Simulation summary

Compound; Space group; Case; Theory; Fluorine–silicon bond distance in the defect center [Å]; Total magnetic moment (spin contribution) [Bohr magnetons]
4H-SiC; P63mc; F on C's site next to a vacancy of C, 4H polytype, charge -1, C1 symmetry; DFT (r2SCAN); 1.614; 0